Calculated properties

Crystal  System  Functional  Remark  Result
(101) surface of α-cristobalite SiO2 with 4.9 Q³ silanols per nm²  reaction O-Sn(tBu)(NMe2)2* + NH3 → O-Sn(tBu)(NH2)(NMe2)* + HNMe2 (co-reactant's ligand exchange; following O-H* + Sn(tBu)(NMe2)3 → O-Sn(tBu)(NMe2)2* + HNMe2; the grafted Sn is bonded to one O of the surface), lateral cell size 1.63 nm²  rev-vdW-DF2//r2SCAN+rVV10  not checked against measurements  E(pre-reaction complex) − E(surface) − E(gas-phase reactant) -0.63 eV; overall reaction energy ΔE (isolated reactants → isolated products) 0.02 eV; reaction energy ΔE from non-interacting reactants to adsorbed products, desorption not included -0.38 eV; gaseous product desorption energy 0.40 eV
bare Si(001) slab with 2×1 surface periodicity  reaction GeH3SiH3(g) → GeH2SiH3* + H* (dissociative adsorption) at facing atoms of two dimer rows (bare Si and bare Si), lateral cell size 2.36 nm²  HSE06-D3(BJ)//r2SCAN+rVV10  not checked against measurements  E(pre-reaction complex) − E(surface) − E(gas-phase reactant) -0.91 eV